Sr2Ni4Si3 [I-4m2]; LDA; spin polarisation near the Fermi level -5.10 %; largest spin moment on one atom 0.202 μB